Computed values

Formula  Symmetry  Method  Rigidity modulus [GPa]  Modulus of elasticity in tension [GPa]
Ga13In2Ni12Ti  F-43m, no. 216  r²SCAN+rVV10  44  119